Computed values

OFR2 gives a neutral Mg antisite on the In site in hexagonal intermetallic MgCu2In (P6_3/mmc) (supercell of 32 atoms) an average DOS within approximately ±0.4 eV of the Fermi level of 0.308 states/eV per atom. r²SCAN gives tetragonal Sn4GeSe5 (I4) a hole conductivity effective mass (directional harmonic mean) of 0.255 mₑ. r2SCAN+rVV10 gives a neutral In vacancy (next to 2 Cl and 4 I) in orthorhombic In4ClI3 (Cmmm) (vs. pure elements, 32 atoms/cell) (remark: doubtful: the cell's symmetry or starting geometry may have kept it from a lower structure) a formation enthalpy of 0.54 eV. r2SCAN+D3(BJ) predicts that a neutral B vacancy in tetragonal LiYB4H16 (P-42m) (supercell of 44 atoms) has an avg. 1NN radial relaxation around the defect (+ outward, − inward) of -0.477 Å and a maximum displacement of a host atom from its unrelaxed position of 1.506 Å. r²SCAN gives a neutral Se antisite on the S site (site 2 of 2) in rhombohedral Pb4S3Se (R-3m) (supercell of 32 atoms) a computed widest band gap in the vicinity of the Fermi level of 0.645 eV and a computed energy gap between occupied and unoccupied states of 0.645 eV. r²SCAN gives the (010) surface of TiAg2Cu3Al4 (Cm) (6.2 Å film) an electron work function of 4.27 eV. r²SCAN predicts that the (100) surface of tetragonal Be3ZnO4 (beryllium zinc oxide) (I-42m) (10.0 Å thick layer) has an ionization potential of 6.99 eV. WC gives Au replacing Mo in rocksaline MgMoN2 (1-in-8 replacement) (remark: doubtful) a net μ_spin per cell of 0.206 Bohr magnetons and a largest atomic spin magnetic moment of 0.043 Bohr magnetons.